Compound; Case; Method; Shortest O-Ru distance [Å]; Bader charge of the O solute [e]; Voronoi volume of the O solute [Å³]
O atom in an interstitial site of the asymmetric 86° (8 -9 1 5)/(4 -3 -1 -15) GB in hcp Ru; site at rank 42 of 143 in descending stability according to a machine-learned interatomic potential, solute atoms per area 0.97 nm⁻²; r²SCAN; 1.97; -0.99; 11.2